Relaxed structures from a DFT study of interstitial H near the interface of SiO2 on relaxed Si0.25Ge0.75(001)

They can include metastable forms and reference structures, such as a clean host or a free molecule. Learned potentials proposed many of the starting structures, and made any amorphous part.

A periodic cell (Ge70H5O72Si66, charge -1), relaxed in r2SCAN:
213
Lattice="11.2212 0 0 0 11.2212 0 0.0683 0.5976 30.4881" pbc="T T T"
H 9.719 2.624 0.265
O 3.647 11.163 0.421
O 0.015 0.344 0.459
Ge 6.771 1.168 0.514
Ge 1.673 7.293 0.539
O 5.423 9.313 0.488
Si 9.586 4.09 0.59
Si 4.917 4.85 0.704
Si 6.77 6.441 0.687
Si 1.006 1.587 0.895
Si 10.162 10.405 0.876
Si 5.96 8.387 1.741
Si 2.832 0.426 1.794
Ge 5.757 2.943 1.916
Ge 3.017 5.779 1.918
Ge 0.162 8.623 1.972
Ge 8.441 0.229 2.085
Ge 8.484 5.586 2.112
Ge 11.202 3.197 2.244
Ge 4.273 1.6 3.326
Ge 9.932 7.156 3.346
Ge 4.383 7.279 3.297
Ge 7.151 9.824 3.336
Ge 1.662 10.036 3.29
Ge 9.853 1.645 3.536
Ge 7.127 4.22 3.536
Ge 1.655 4.392 3.47
Ge 0.117 0.121 4.744
Si 2.987 8.635 4.742
Ge 5.681 11.302 4.693
Si 2.995 2.98 4.833
Ge 5.671 5.741 4.773
Ge 0.14 5.782 4.793
Si 8.579 8.543 4.78
Si 8.52 2.957 4.977
Ge 1.526 1.576 6.138
Ge 1.551 7.238 6.135
Ge 7.147 7.157 6.139
Si 9.94 9.939 6.147
Ge 7.084 1.5 6.184
Si 4.314 4.358 6.213
Si 9.945 4.383 6.204
Si 4.309 9.976 6.157
Ge 5.708 8.584 7.531
Ge 0.106 2.969 7.563
Ge 5.699 2.953 7.589
Ge 2.904 5.767 7.556
Ge 8.538 5.759 7.583
Ge 0.104 8.591 7.575
Ge 8.54 11.321 7.551
Ge 2.921 11.367 7.558
Ge 4.275 1.575 9.017
Ge 9.911 1.557 8.98
Ge 7.142 4.329 9.009
Ge 1.509 4.354 8.995
Ge 4.294 7.191 8.975
Ge 9.899 7.193 9.011
Ge 7.121 9.949 8.988
Ge 1.523 9.969 9.013
Si 2.903 2.989 10.399
Si 8.546 2.95 10.39
Ge 0.055 5.725 10.399
Ge 5.673 5.744 10.379
Si 2.92 8.572 10.396
Si 8.492 8.583 10.392
Ge 0.083 11.366 10.418
Ge 5.699 11.363 10.402
Si 9.859 9.954 11.742
Ge 1.514 1.608 11.799
Ge 7.139 1.587 11.787
Si 9.883 4.318 11.783
Si 4.264 4.361 11.767
Ge 1.501 7.145 11.755
Ge 7.083 7.178 11.769
Si 4.294 9.953 11.758
Ge 8.471 5.714 13.141
Ge 11.224 8.529 13.087
Ge 2.951 11.374 13.148
Ge 0.068 2.997 13.226
Ge 5.702 3.039 13.153
Ge 2.865 5.701 13.202
Ge 5.634 8.561 13.193
Ge 8.529 11.351 13.187
Ge 1.425 9.95 14.415
Ge 4.379 1.597 14.573
Ge 9.875 1.593 14.637
Ge 9.87 7.083 14.559
Ge 4.168 7.179 14.626
Ge 7.125 9.911 14.586
Ge 1.483 4.334 14.735
Ge 7.035 4.452 14.671
Si 8.535 8.513 15.948
Si 2.691 8.584 15.915
Si 2.916 2.853 16.04
Si 8.447 3.006 15.983
Ge 0.111 11.335 15.952
Ge 5.788 11.356 15.999
Ge 0.046 5.807 16.145
Ge 5.585 5.903 16.123
Ge 3.799 10.358 17.025
Si 2.068 0.843 17.122
Si 10.329 9.514 17.125
Si 7.224 1.551 17.345
Si 0.856 7.836 17.255
Si 4.282 4.289 17.371
Si 7.056 7.372 17.422
Ge 9.908 4.196 17.489
H 10.918 3.151 17.988
O 8.428 0.913 18.304
O 7.7 6.24 18.39
O 3.291 5.096 18.457
O 6.478 8.528 18.458
H 3.992 10.008 18.495
Si 5.556 2.668 18.553
O 9.912 9.958 18.665
O 1.884 0.779 18.785
O 1.04 7.714 18.909
O 4.385 1.606 19.018
Si 8.864 5.492 19.22
Si 9.002 11.082 19.392
O 0.869 5.215 19.595
Si 2.927 1.592 19.721
Si 2.365 4.632 19.705
O 9.927 6.628 19.712
O 2.266 3.049 19.785
O 6.252 3.185 19.924
Si 0.305 6.698 19.933
Si 6.628 9.153 19.947
O 7.691 10.364 20.027
O 9.924 0.614 20.514
O 8.152 4.857 20.544
O 5.182 9.698 20.474
Si 6.7 4.287 20.998
O 5.555 5.432 21.028
O 7.106 8.014 21.014
O 2.955 5.128 21.111
O 3.133 1.043 21.212
O 3.93 7.518 21.242
O 0.612 7.106 21.455
Si 4.185 5.982 21.676
Si 4.367 9.005 21.706
Si 10.503 11.46 21.994
O 3.067 9.843 22.148
O 10.029 9.933 22.198
O 0.895 11.478 22.217
O 6.823 3.527 22.405
Si 2.506 11.356 22.383
Si 6.869 8.015 22.623
O 5.466 8.808 22.906
Si 0.387 6.806 23.022
O 9.823 1.203 23.095
O 6.826 6.501 23.167
O 10.873 5.39 23.295
O 4.148 5.819 23.281
O 8.056 8.739 23.399
Si 9.607 9.107 23.51
O 10.611 7.882 23.668
O 3.056 0.614 23.826
O 1.801 6.895 23.771
Si 6.485 3.073 23.916
O 5.098 2.262 24.02
Si 9.228 1.911 24.426
O 7.619 2.021 24.377
O 9.797 3.399 24.482
Si 3.126 6.297 24.451
Si 10.042 4.968 24.628
Si 7.066 5.936 24.677
O 6.438 4.442 24.798
O 8.667 5.8 24.83
O 9.708 9.979 24.825
Si 4.025 1.397 24.871
O 3.819 7.478 25.303
O 2.788 5.024 25.364
O 3.101 2.434 25.688
O 6.393 7.022 25.691
O 9.637 1.118 25.777
O 10.95 5.239 25.923
O 4.758 11.64 25.947
Si 10.178 10.841 26.065
O 0.575 10.841 26.163
Si 3.158 3.868 26.421
Si 5.028 7.643 26.37
O 5.099 9.197 26.823
O 4.598 4.142 27.088
Si 4.486 10.654 27.227
O 9.585 10.152 27.406
O 2.879 10.623 27.418
Si 10.707 5.245 27.52
O 2.12 3.858 27.627
Si 1.36 11.108 27.563
O 4.693 6.74 27.67
O 9.222 5.834 27.826
O 1.128 1.443 27.898
O 6.762 5.125 27.972
O 10.868 3.725 28.112
Si 5.166 5.25 28.119
O 0.599 6.274 28.118
Si 1.056 2.963 28.429
O 0.647 10.193 28.695
O 5.1 11.168 28.651
Si 10.311 9.712 28.792
Si 7.971 5.73 28.857
O 10.323 8.142 29.14
Si 0.178 6.964 29.542
O 4.649 5.002 29.627
O 7.425 7.104 29.59
H 7.545 2.32 29.77
O 1.458 2.961 29.983
O 8.312 4.712 30.037
O 9.536 10.488 29.97
O 10.677 5.753 30.32
Si 5.175 11.352 30.294
H 2.717 8.872 30.372

A periodic cell (Ge70H5O72Si66, net moment 1 μB), relaxed in r2SCAN:
213
Lattice="11.2212 0 0 0 11.2212 0 0.0683 0.5976 30.4881" pbc="T T T"
O 10.6 5.49 0.005
O 11.168 0.26 0.347
O 5.402 9.28 0.442
Ge 6.704 1.156 0.499
Ge 1.711 7.415 0.451
O 3.608 11.112 0.454
Si 4.893 4.809 0.684
Si 6.754 6.386 0.705
Si 0.986 1.443 0.802
Si 9.66 4.46 0.841
Si 10.105 10.33 0.832
Si 5.916 8.366 1.707
Si 2.784 0.37 1.821
Ge 3.021 5.829 1.801
Ge 5.71 2.926 1.924
Ge 8.367 0.168 2.03
Ge 0.126 8.6 1.968
Ge 11.024 2.972 2.069
H 0.456 5.713 2.333
Ge 8.381 5.744 2.303
Ge 1.31 4.572 3.142
Ge 4.166 1.642 3.322
Ge 4.333 7.269 3.283
Ge 7.042 9.832 3.323
Ge 1.593 10.018 3.309
Ge 9.713 1.577 3.529
Ge 9.866 7.278 3.462
Ge 7.048 4.204 3.57
Ge 5.576 0.107 4.686
Si 2.813 3.047 4.74
Si 2.924 8.617 4.739
Ge 0.051 0.129 4.75
Ge 5.594 5.746 4.783
Si 8.463 8.631 4.833
Ge 11.214 5.799 4.872
Si 8.444 2.942 4.989
Ge 1.444 1.614 6.12
Ge 1.493 7.23 6.147
Ge 6.998 1.493 6.188
Si 4.179 4.372 6.159
Ge 7.066 7.172 6.151
Si 4.232 9.976 6.153
Si 9.859 9.984 6.175
Si 9.844 4.362 6.252
Ge 2.848 0.163 7.541
Ge 5.588 2.963 7.55
Ge 5.634 8.597 7.545
Ge 0.035 2.97 7.589
Ge 2.839 5.775 7.574
Ge 8.448 5.769 7.602
Ge 0.029 8.6 7.57
Ge 8.467 11.35 7.584
Ge 4.205 1.581 9.01
Ge 9.841 1.571 9.008
Ge 7.04 4.334 8.998
Ge 1.445 4.362 9.008
Ge 4.229 7.202 8.988
Ge 9.835 7.198 9.014
Ge 1.454 9.982 9.005
Ge 7.056 9.955 9.001
Si 2.847 2.996 10.404
Si 8.468 2.971 10.389
Ge 11.219 5.74 10.408
Ge 5.608 5.756 10.391
Si 2.856 8.59 10.396
Si 8.435 8.591 10.399
Ge 0.024 11.374 10.427
Ge 5.639 11.379 10.405
Ge 1.464 1.613 11.803
Ge 7.083 1.6 11.794
Si 9.821 4.33 11.784
Si 4.211 4.368 11.777
Ge 1.452 7.159 11.762
Ge 7.032 7.183 11.775
Si 4.239 9.966 11.76
Si 9.806 9.96 11.75
Ge 8.424 5.725 13.149
Ge 11.181 8.542 13.095
Ge 11.242 3.009 13.222
Ge 5.656 3.055 13.167
Ge 2.823 5.716 13.21
Ge 5.588 8.573 13.191
Ge 2.907 11.389 13.156
Ge 8.483 11.367 13.19
Ge 1.391 9.96 14.421
Ge 4.34 1.608 14.585
Ge 9.842 1.602 14.64
Ge 9.835 7.087 14.558
Ge 4.14 7.187 14.637
Ge 7.084 9.92 14.583
Ge 1.447 4.342 14.734
Ge 6.999 4.462 14.687
Si 8.508 8.526 15.933
Si 2.665 8.597 15.918
Si 8.429 3.022 15.991
Ge 0.083 11.347 15.958
Ge 5.757 11.366 16.002
Si 2.884 2.873 16.052
Ge 11.241 5.817 16.141
Ge 5.564 5.921 16.145
Ge 3.771 10.369 17.035
Si 2.041 0.859 17.131
Si 10.311 9.509 17.11
Si 7.218 1.55 17.34
Si 0.838 7.836 17.256
Si 4.268 4.299 17.39
Si 7.059 7.389 17.43
Ge 9.903 4.208 17.495
H 10.923 3.165 17.976
O 8.427 0.899 18.28
O 7.737 6.275 18.395
Si 5.556 2.67 18.546
O 3.302 5.082 18.512
O 6.49 8.552 18.459
H 3.971 10.013 18.504
O 9.891 9.931 18.651
O 1.865 0.802 18.792
O 1.036 7.714 18.905
O 4.37 1.616 18.986
Si 8.887 5.511 19.233
Si 9.012 11.08 19.376
Si 2.931 1.59 19.727
O 0.895 5.23 19.663
Si 2.383 4.628 19.769
O 9.95 6.626 19.767
O 2.273 3.045 19.853
O 6.249 3.175 19.922
Si 0.331 6.719 19.972
Si 6.656 9.161 19.955
O 7.707 10.381 20.043
O 9.976 0.614 20.459
O 8.166 4.844 20.532
O 5.212 9.691 20.498
Si 6.721 4.27 20.993
O 5.584 5.421 21.037
O 7.151 8.004 20.996
O 3.192 0.998 21.191
O 2.985 5.118 21.175
O 3.97 7.506 21.269
O 0.671 7.181 21.477
Si 4.228 5.973 21.709
Si 4.422 8.986 21.736
Si 10.562 11.461 21.935
O 3.13 9.825 22.202
O 10.052 9.947 22.157
O 0.951 11.447 22.183
O 6.858 3.503 22.395
Si 2.559 11.339 22.378
Si 6.941 7.981 22.607
O 5.541 8.77 22.919
O 9.906 1.236 23.019
O 6.906 6.463 23.15
Si 0.51 6.913 23.059
O 4.235 5.825 23.32
O 11.017 5.494 23.353
O 8.152 8.666 23.379
Si 9.668 9.146 23.494
O 10.765 8.007 23.729
O 3.097 0.641 23.814
O 1.938 6.992 23.792
Si 6.575 3.052 23.913
O 5.188 2.244 24.052
O 7.715 1.994 24.349
Si 9.327 1.955 24.343
O 9.837 3.464 24.327
Si 3.216 6.307 24.487
Si 10.143 4.998 24.621
Si 7.186 5.924 24.658
O 6.588 4.419 24.804
O 8.788 5.856 24.837
O 9.666 10.089 24.77
Si 4.084 1.388 24.865
O 2.802 5.02 25.355
O 3.935 7.403 25.427
O 9.821 1.233 25.707
O 3.184 2.442 25.686
O 6.53 6.996 25.696
O 4.774 11.595 25.941
O 11.008 5.128 25.972
Si 10.231 10.918 25.994
O 0.625 10.781 26.1
Si 3.236 3.878 26.402
Si 5.194 7.603 26.424
O 5.233 9.168 26.855
O 4.688 4.187 27.037
Si 4.522 10.593 27.206
O 9.59 10.302 27.35
O 2.915 10.442 27.361
Si 1.432 11.034 27.488
O 2.231 3.847 27.643
Si 10.777 5.096 27.562
O 1.333 1.388 27.791
O 5 6.717 27.768
O 9.276 5.608 27.912
O 10.978 3.583 28.15
Si 5.273 5.168 28.175
O 0.635 6.129 28.207
O 6.846 4.806 28.257
Si 1.202 2.872 28.39
O 5.052 11.169 28.646
Si 10.311 9.749 28.688
O 0.646 10.237 28.66
O 10.366 8.151 28.857
Si 8.106 5.462 29.015
Si 0.214 7.072 29.465
O 4.593 4.943 29.625
H 7.455 2.316 29.746
O 7.584 6.865 29.697
O 9.501 10.364 29.939
O 1.579 2.815 29.952
O 8.65 4.487 30.21
Si 5.125 11.329 30.283
H 2.712 9.085 30.375

A periodic cell (Ge70H5O72Si66, charge +1), relaxed in r2SCAN:
213
Lattice="11.2212 0 0 0 11.2212 0 0.0683 0.5976 30.4881" pbc="T T T"
O 10.664 5.461 0.116
O 11.206 0.202 0.286
O 3.588 11.162 0.437
Ge 6.694 1.179 0.477
Ge 1.686 7.439 0.459
O 5.37 9.327 0.47
Si 0.976 1.417 0.745
Si 4.861 4.822 0.686
Si 6.706 6.42 0.683
Si 9.565 4.504 0.825
Si 10.1 10.322 0.798
Si 5.914 8.395 1.703
Si 2.784 0.4 1.822
Ge 3.013 5.894 1.819
Ge 10.745 2.789 1.927
Ge 5.711 2.943 1.916
Ge 8.359 0.163 1.998
Ge 0.128 8.634 1.96
Ge 8.328 5.785 2.3
H 0.678 3.773 2.551
Ge 4.213 1.619 3.321
Ge 4.365 7.302 3.309
Ge 7.07 9.818 3.326
Ge 1.608 10.031 3.302
Ge 9.891 7.279 3.414
Ge 1.744 4.659 3.514
Ge 9.659 1.511 3.602
Ge 7.043 4.212 3.57
Ge 5.616 0.096 4.692
Si 2.941 8.642 4.748
Ge 0.082 0.12 4.769
Si 2.916 2.998 4.809
Ge 0.035 5.828 4.825
Ge 5.614 5.756 4.802
Si 8.509 8.616 4.828
Si 8.435 2.96 5.005
Ge 1.458 1.609 6.148
Ge 7.008 1.499 6.211
Si 4.237 4.385 6.214
Si 9.886 4.371 6.221
Ge 7.097 7.18 6.156
Ge 1.51 7.257 6.156
Si 4.257 9.985 6.162
Si 9.883 9.979 6.188
Ge 5.658 8.603 7.548
Ge 2.874 0.167 7.555
Ge 0.054 2.987 7.593
Ge 5.621 2.966 7.594
Ge 2.849 5.784 7.583
Ge 8.488 5.772 7.589
Ge 0.05 8.609 7.591
Ge 8.486 11.352 7.589
Ge 4.222 1.584 9.032
Ge 9.862 1.576 9.008
Ge 7.084 4.343 9.007
Ge 1.462 4.371 9.02
Ge 4.252 7.208 8.991
Ge 9.855 7.199 9.023
Ge 1.479 9.989 9.017
Ge 7.073 9.96 9.008
Si 2.86 3 10.414
Si 8.494 2.973 10.398
Ge 11.235 5.744 10.419
Ge 5.633 5.76 10.39
Si 2.878 8.593 10.402
Si 8.451 8.592 10.402
Ge 0.045 11.382 10.431
Ge 5.657 11.38 10.416
Si 9.823 9.963 11.749
Ge 1.478 1.619 11.813
Ge 7.101 1.604 11.799
Si 9.839 4.332 11.793
Si 4.231 4.372 11.776
Ge 1.47 7.163 11.766
Ge 7.048 7.188 11.781
Si 4.256 9.967 11.768
Ge 11.194 8.544 13.095
Ge 0.034 3.011 13.232
Ge 5.671 3.056 13.167
Ge 2.839 5.717 13.21
Ge 8.437 5.726 13.152
Ge 5.601 8.574 13.198
Ge 2.92 11.389 13.16
Ge 8.499 11.367 13.191
Ge 1.401 9.961 14.422
Ge 4.353 1.61 14.584
Ge 9.851 1.603 14.643
Ge 9.848 7.089 14.56
Ge 4.149 7.188 14.638
Ge 7.098 9.922 14.585
Ge 1.46 4.346 14.738
Ge 7.01 4.463 14.687
Si 8.518 8.526 15.934
Si 2.673 8.596 15.917
Si 2.895 2.87 16.049
Si 8.435 3.022 15.991
Ge 0.089 11.345 15.956
Ge 5.767 11.367 15.999
Ge 11.249 5.817 16.144
Ge 5.57 5.916 16.141
Ge 3.781 10.369 17.027
Si 2.049 0.855 17.123
Si 10.316 9.512 17.116
Si 7.218 1.554 17.342
Si 0.844 7.839 17.257
Si 4.272 4.298 17.388
Si 7.06 7.385 17.423
Ge 9.908 4.206 17.496
H 10.927 3.159 17.969
O 8.425 0.898 18.276
O 7.733 6.266 18.383
O 6.484 8.548 18.445
O 3.297 5.089 18.492
H 3.983 10.014 18.495
Si 5.553 2.667 18.552
O 9.896 9.94 18.653
O 1.868 0.788 18.78
O 1.036 7.715 18.904
O 4.369 1.608 18.982
Si 8.88 5.509 19.23
Si 9.003 11.08 19.378
O 0.885 5.226 19.634
Si 2.926 1.587 19.716
Si 2.373 4.625 19.745
O 2.264 3.042 19.812
O 9.943 6.628 19.753
O 6.243 3.168 19.928
Si 6.641 9.156 19.943
Si 0.324 6.712 19.96
O 7.697 10.373 20.031
O 9.952 0.62 20.47
O 8.157 4.845 20.528
O 5.196 9.69 20.478
Si 6.712 4.272 20.993
O 5.574 5.423 21.029
O 7.126 7.996 20.986
O 3.171 1.01 21.188
O 2.974 5.104 21.154
O 3.943 7.502 21.232
O 0.66 7.152 21.47
Si 4.209 5.973 21.684
Si 4.392 8.982 21.707
Si 10.54 11.459 21.943
O 10.044 9.938 22.148
O 3.099 9.821 22.167
O 0.929 11.457 22.183
O 6.851 3.514 22.4
Si 2.537 11.336 22.363
Si 6.907 7.981 22.595
O 5.5 8.761 22.899
O 9.878 1.217 23.041
Si 0.476 6.883 23.047
O 6.884 6.468 23.152
O 10.994 5.457 23.348
O 4.207 5.839 23.296
O 8.107 8.69 23.362
Si 9.636 9.127 23.472
O 10.702 7.96 23.7
O 3.084 0.618 23.804
O 1.895 6.984 23.796
Si 6.549 3.056 23.912
O 5.166 2.238 24.041
Si 9.303 1.935 24.367
O 7.693 2.012 24.365
O 9.857 3.43 24.391
Si 3.19 6.309 24.466
Si 10.123 4.981 24.624
Si 7.154 5.918 24.656
Si 4.064 1.376 24.847
O 6.532 4.423 24.807
O 8.755 5.818 24.835
O 9.659 10.051 24.761
O 2.796 5.014 25.335
O 3.907 7.409 25.405
O 9.766 1.186 25.732
O 3.155 2.423 25.673
O 6.504 6.989 25.706
O 4.754 11.591 25.935
O 10.989 5.165 25.976
Si 10.201 10.875 25.991
O 0.598 10.764 26.104
Si 3.196 3.863 26.378
Si 5.158 7.603 26.41
O 5.203 9.165 26.858
O 4.63 4.162 27.062
Si 4.5 10.594 27.197
O 9.569 10.222 27.339
O 2.894 10.455 27.376
Si 1.398 11.013 27.491
O 2.157 3.833 27.593
Si 10.741 5.101 27.557
O 1.262 1.361 27.823
O 4.933 6.717 27.753
O 9.246 5.644 27.906
O 10.915 3.582 28.144
O 6.793 4.833 28.235
Si 5.213 5.175 28.165
O 0.604 6.101 28.251
Si 1.143 2.866 28.362
O 0.626 10.173 28.649
O 5.038 11.174 28.64
Si 10.286 9.701 28.686
O 10.327 8.11 28.939
Si 8.049 5.506 28.972
Si 0.203 7.042 29.505
O 4.554 4.963 29.634
H 7.467 2.335 29.735
O 7.532 6.901 29.676
O 1.547 2.842 29.929
O 9.475 10.353 29.924
O 8.597 4.539 30.175
Si 5.104 11.358 30.267
H 2.744 9.064 30.404

A periodic cell (Ge70H5O72Si66, net moment 1 μB), relaxed in r2SCAN:
213
Lattice="11.2212 0 0 0 11.2212 0 0.0683 0.5976 30.4881" pbc="T T T"
O 3.665 0.113 0.115
O 10.653 5.567 0.166
O 11.144 0.229 0.435
Ge 6.773 1.203 0.514
Ge 1.727 7.417 0.506
O 5.319 9.398 0.505
Si 0.838 1.532 0.729
H 3.432 2.537 0.687
Si 6.677 6.43 0.73
Si 4.846 4.814 0.755
Si 9.648 4.521 0.901
Si 10.081 10.299 0.891
Si 3.063 1.182 1.22
Si 5.852 8.42 1.717
Ge 2.937 5.797 1.894
Ge 5.774 2.962 1.997
Ge 0.145 8.613 2.002
Ge 8.36 0.164 2.079
Ge 11.011 3.031 2.156
Ge 8.322 5.801 2.317
Ge 4.202 1.587 3.309
Ge 1.458 4.397 3.337
Ge 4.294 7.279 3.299
Ge 7.037 9.811 3.346
Ge 9.88 7.269 3.453
Ge 1.487 10.001 3.471
Ge 9.696 1.588 3.57
Ge 7.078 4.244 3.622
Si 2.84 2.988 4.738
Ge 5.565 11.281 4.698
Ge 11.209 0.139 4.836
Ge 0.035 5.769 4.8
Ge 5.574 5.757 4.803
Si 2.914 8.614 4.791
Si 8.477 8.608 4.844
Si 8.44 2.951 5.031
Ge 6.966 1.496 6.196
Ge 1.446 1.601 6.152
Si 4.169 4.359 6.169
Si 9.871 4.376 6.242
Ge 1.458 7.213 6.157
Ge 7.062 7.167 6.167
Si 4.224 9.967 6.192
Si 9.81 9.976 6.231
Ge 2.84 0.159 7.569
Ge 0.043 2.983 7.598
Ge 5.571 2.966 7.567
Ge 2.819 5.759 7.58
Ge 8.458 5.764 7.6
Ge 5.636 8.594 7.566
Ge 11.236 8.595 7.587
Ge 8.422 11.357 7.612
Ge 4.194 1.584 9.032
Ge 9.832 1.579 9.006
Ge 7.04 4.333 8.997
Ge 1.436 4.363 9.035
Ge 4.216 7.192 8.989
Ge 9.821 7.197 9.032
Ge 1.443 9.976 9.019
Ge 7.032 9.958 9.034
Si 2.838 2.997 10.423
Si 8.462 2.974 10.396
Ge 11.208 5.743 10.425
Ge 5.602 5.752 10.391
Si 2.848 8.585 10.403
Si 8.425 8.594 10.414
Ge 5.621 11.384 10.43
Ge 11.232 11.377 10.429
Ge 1.449 1.615 11.812
Ge 7.076 1.605 11.804
Si 9.809 4.333 11.795
Si 4.206 4.371 11.785
Ge 1.442 7.161 11.773
Ge 7.018 7.184 11.781
Si 4.223 9.964 11.774
Si 9.796 9.966 11.758
Ge 11.171 8.548 13.101
Ge 11.231 3.013 13.231
Ge 5.65 3.059 13.175
Ge 2.816 5.72 13.216
Ge 8.411 5.73 13.156
Ge 5.577 8.575 13.199
Ge 2.892 11.391 13.164
Ge 8.474 11.372 13.198
Ge 1.375 9.967 14.428
Ge 4.331 1.611 14.587
Ge 9.829 1.609 14.647
Ge 9.822 7.095 14.563
Ge 4.128 7.192 14.643
Ge 7.074 9.925 14.588
Ge 1.439 4.347 14.739
Ge 6.988 4.468 14.694
Si 8.499 8.537 15.941
Si 2.654 8.605 15.918
Si 8.417 3.03 15.996
Ge 0.07 11.356 15.964
Ge 5.746 11.369 16.006
Si 2.878 2.878 16.055
Ge 11.23 5.824 16.141
Ge 5.553 5.927 16.15
Ge 3.757 10.376 17.038
Si 2.03 0.868 17.13
Si 10.297 9.525 17.124
Si 0.825 7.847 17.248
Si 7.206 1.556 17.342
Si 4.261 4.304 17.394
Si 7.044 7.401 17.43
Ge 9.891 4.218 17.497
H 10.909 3.173 17.981
O 8.417 0.915 18.287
O 7.722 6.289 18.397
O 3.284 5.092 18.501
O 6.471 8.565 18.455
H 3.953 10.02 18.507
Si 5.547 2.671 18.552
O 9.886 9.955 18.667
O 1.85 0.813 18.791
O 1.031 7.723 18.894
O 4.357 1.622 18.991
Si 8.874 5.526 19.231
Si 8.995 11.099 19.389
O 0.872 5.236 19.642
Si 2.915 1.599 19.725
Si 2.362 4.639 19.756
O 9.937 6.643 19.761
O 2.261 3.056 19.85
O 6.263 3.154 19.926
Si 6.632 9.177 19.95
Si 0.32 6.728 19.955
O 7.685 10.396 20.041
O 9.942 0.638 20.487
O 8.153 4.86 20.53
O 5.185 9.705 20.488
Si 6.718 4.263 20.991
O 5.556 5.388 21.028
O 7.125 8.023 20.995
O 3.167 1.005 21.19
O 2.954 5.144 21.159
O 3.984 7.509 21.285
O 0.677 7.196 21.453
Si 4.214 5.966 21.706
Si 4.405 9.003 21.735
Si 10.534 11.495 21.964
O 3.1 9.826 22.191
O 10.002 9.991 22.197
O 0.926 11.454 22.187
O 6.885 3.505 22.396
Si 2.535 11.343 22.373
Si 6.908 8.002 22.604
O 5.528 8.824 22.92
Si 0.483 6.899 23.024
O 9.918 1.293 23.054
O 6.815 6.481 23.127
O 10.942 5.491 23.263
O 4.201 5.792 23.313
O 8.138 8.639 23.387
Si 9.647 9.139 23.508
O 10.755 8.005 23.698
O 3.079 0.643 23.806
O 1.895 6.924 23.79
Si 6.572 3.053 23.91
O 5.22 2.182 24.01
Si 9.381 1.989 24.412
O 7.771 2.095 24.408
O 9.992 3.463 24.506
Si 3.18 6.253 24.484
Si 10.125 5.051 24.589
Si 7.101 5.911 24.622
O 8.698 5.784 24.743
Si 4.105 1.358 24.841
O 6.464 4.425 24.785
O 9.648 10.035 24.817
O 2.798 4.958 25.354
O 3.888 7.352 25.429
O 9.84 1.182 25.738
O 3.243 2.403 25.71
O 6.49 6.976 25.688
O 10.961 5.478 25.902
O 4.806 11.541 25.88
Si 10.243 10.868 26.024
O 0.639 10.705 26.122
Si 3.232 3.84 26.428
Si 5.15 7.566 26.418
O 5.188 9.13 26.824
O 4.655 4.167 27.112
Si 4.56 10.586 27.177
O 9.609 10.279 27.394
O 2.953 10.539 27.419
Si 10.7 5.215 27.47
Si 1.431 11.036 27.506
O 2.18 3.804 27.628
O 1.216 1.389 27.755
O 10.839 3.618 27.766
O 4.975 6.703 27.777
O 9.215 5.718 27.897
Si 1 2.905 28.236
Si 5.248 5.167 28.228
O 6.824 4.805 28.319
O 0.592 6.07 28.291
O 5.235 11.133 28.561
Si 10.337 9.741 28.734
O 0.672 10.235 28.698
O 10.397 8.142 28.902
Si 8.086 5.509 29.034
Si 0.234 7.065 29.528
O 4.57 4.977 29.682
O 7.529 6.888 29.732
H 7.592 2.383 29.811
O 1.061 2.972 29.83
O 9.508 10.342 29.98
O 8.723 4.549 30.196
Si 5.215 11.398 30.182
H 2.794 9.051 30.485
